Compound & Space group & Functional & min. Zr–1NN distance [angstrom] & Distance from Zr to its farthest first-shell neighbor [angstrom] \\
\hline
monoclinic ZrCu & Cm, No. 8 & r²SCAN & 2.664 & 3.340 \\
monoclinic Zr₄MoHfN₆ & Pm, No. 6 & r²SCAN & 2.236 & 2.367 \\